First-principles data

amorphous SiBCN containing 8 atomic percent hydrogen (modeled as Si28B24N54C8H10), reaction B-N + H2O → B-OH + H-N of one molecule with one B-N bond, at one 1.44 Å bond picked for a low product, with the attacked B bonded to 2 N and 1 C, and the leaving N to 1 H and 2 B at angles of 104° and 114° to the bond, in the product by r2SCAN+rVV10 (remark: the glass is a bond-switching model) -> distance between the attacked B and the leaving N 4.28 Å, distance between the attacked B and the O of the molecule 1.39 Å, r(O_mol···H_transferred) 4.43 Å, N···H distance (leaving atom to transferred atom) 1.01 Å